Computed values

In2AgAu6Sb (Cm, No. 8) | HSEsol | density of states N(E) averaged over approximately E_F ± 0.4 eV 0.248 states/eV per atom
Cr3V (Cmcm, No. 63) | DFT-PBEsol | density of states N(E) averaged over approximately E_F ± 0.4 eV 0.619 states/eV per atom
copper germanium sulfide (Cu2GeS3) (Imm2, No. 44), As-on-S substitution (AsS) (next to 3 Cu and 1 Ge), 1 in 15 | r2SCAN+D3(BJ)-ATM | density of states N(E) averaged over approximately E_F ± 0.4 eV 0.198 states/eV per atom
Ba3CaSn2Sb4 (C2) | hybrid DFT (HSE06) | density of states N(E) averaged over approximately E_F ± 0.4 eV 0.313 states/eV per atom
Mg3La3PdAu2 (P31m), Y substituting for La, 1 in 9 | r2SCAN+SOC | density of states N(E) averaged over approximately E_F ± 0.4 eV 0.770 states/eV per atom
NiMg11Sr (P-1, No. 2), neutral interstitial N (N(i)), 26-atom cell | vdW-DF2 | density of states N(E) averaged over approximately E_F ± 0.4 eV 0.505 states/eV per atom
AlAg2Te3 (Cc, No. 9), neutral missing Al atom (VAl), 36-atom cell | DFT (r2SCAN) | density of states N(E) averaged over approximately E_F ± 0.4 eV 0.520 states/eV per atom
TaIrCo4 (F-43m) | DFT (LDA) | density of states N(E) averaged over approximately E_F ± 0.4 eV 1.517 states/eV per atom | near-E_F spin polarization -42.21 % | largest atomic spin magnetic moment 1.100 μ_B
RhLa8Ge5 (I-4, No. 82), neutral interstitial N (N(i)), 28-atom cell | DFT-PBEsol | density of states N(E) averaged over approximately E_F ± 0.4 eV 0.606 states/eV per atom
Al11FeLa (P-1, No. 2), neutral missing Al atom (VAl) (next to 8 Al and 1 Fe), 26-atom cell | hybrid DFT (HSE06) | density of states N(E) averaged over approximately E_F ± 0.4 eV 0.358 states/eV per atom
GaZn5Mn2 (Pbam, No. 55) | r2SCAN+rVV10 | density of states N(E) averaged over approximately E_F ± 0.4 eV 0.379 states/eV per atom | near-E_F spin polarization -33.67 % | largest atomic spin magnetic moment 3.489 μ_B
rock-salt InAs (Fm-3m), Ti substituting for In, 1 in 16 | DFT (LDA) (remark: doubtful) | density of states N(E) averaged over approximately E_F ± 0.4 eV 0.488 states/eV per atom
gamma-TiAl (P4/mmm), Hg substituting for Al, 1 in 16 | hybrid DFT (HSE06) | density of states N(E) averaged over approximately E_F ± 0.4 eV 0.583 states/eV per atom
Al3CuNiRu (P3m1, No. 156), neutral missing Ru atom (VRu), 36-atom cell | DFT (r2SCAN) | density of states N(E) averaged over approximately E_F ± 0.4 eV 0.392 states/eV per atom
CaZnPtGe2 (I-4m2), Cd substituting for Ca, 1 in 5 | DFT-PBEsol | density of states N(E) averaged over approximately E_F ± 0.4 eV 0.337 states/eV per atom
RhPd2In4 (I4/mmm), neutral C interstitial, 28-atom cell | DFT (r2SCAN) | density of states N(E) averaged over approximately E_F ± 0.4 eV 0.417 states/eV per atom
YSr2S3 (P-3m1, No. 164) | r2SCAN+SOC | density of states N(E) averaged over approximately E_F ± 0.4 eV 0.254 states/eV per atom
Al3InZn4Sr2 (C222, No. 21), Ga-on-Zn substitution (GaZn) (site 2 of 3), 1 in 12 | mBEEF | density of states N(E) averaged over approximately E_F ± 0.4 eV 0.343 states/eV per atom
Ga3AuSc4 (P4/mmm, No. 123), Pt-on-Au substitution (PtAu), 1 in 4 | DFT-PBEsol | density of states N(E) averaged over approximately E_F ± 0.4 eV 0.649 states/eV per atom
AuMgBa (P-6m2, No. 187) | optB88-vdW | density of states N(E) averaged over approximately E_F ± 0.4 eV 0.689 states/eV per atom
NiPt7Si8 (Pm, No. 6), Fe-on-Pt substitution (FePt) (site 7 of 7), 1 in 14 | hybrid DFT (HSE06) | density of states N(E) averaged over approximately E_F ± 0.4 eV 0.182 states/eV per atom
AlZn3Ag4Ca2 (P-4m2, No. 115), neutral missing Zn atom (VZn) (5-fold site), 30-atom cell | DFT-PBEsol (remark: doubtful: it relaxed to a cell whose proportions differ from the given one's by over 8%) | density of states N(E) averaged over approximately E_F ± 0.4 eV 0.440 states/eV per atom
Sc8CN3S3 (R-3m, No. 166), neutral missing S atom (VS), 30-atom cell | hybrid DFT (HSE06) | density of states N(E) averaged over approximately E_F ± 0.4 eV 0.316 states/eV per atom
ordered Sr0.5Ca0.5N2 (C2, No. 5), Eu-on-Sr substitution (EuSr), 1 in 4 | HISS (remark: doubtful: the cells may be in different spin or electronic states, so their differences needn't come from the stated change) | density of states N(E) averaged over approximately E_F ± 0.4 eV 0.000 states/eV per atom
CoPd2Se4 (C2/m) | SG4 | density of states N(E) averaged over approximately E_F ± 0.4 eV 0.624 states/eV per atom
CaPtGeSi2 (I4mm), Pb substituting for Ge, 1 in 9 | r2SCAN+SOC | density of states N(E) averaged over approximately E_F ± 0.4 eV 0.268 states/eV per atom
Ag2Pd9Pt (P4/mmm, No. 123), Zn-on-Ag substitution (ZnAg), 1 in 4 | DFT (r2SCAN) | density of states N(E) averaged over approximately E_F ± 0.4 eV 1.211 states/eV per atom
HfScN (P3m1, No. 156), neutral missing Sc atom (VSc), 27-atom cell | DFT (r2SCAN) | density of states N(E) averaged over approximately E_F ± 0.4 eV 0.660 states/eV per atom
TiPtNi3Al5 (P1) | DFT-PBEsol | density of states N(E) averaged over approximately E_F ± 0.4 eV 0.489 states/eV per atom
Co2Se3 (R-3c) | PBEsol+SOC | density of states N(E) averaged over approximately E_F ± 0.4 eV 0.562 states/eV per atom
IrSc6Sb2 (P31m, No. 157), neutral missing Sc atom (VSc) (12-fold site), 27-atom cell | DFT (r2SCAN) | density of states N(E) averaged over approximately E_F ± 0.4 eV 0.870 states/eV per atom
Sn5Cu2AgAu4 (P3m1, No. 156), Pt-on-Au substitution (PtAu) (site 2 of 4), 1 in 12 | DFT (r2SCAN) | density of states N(E) averaged over approximately E_F ± 0.4 eV 0.363 states/eV per atom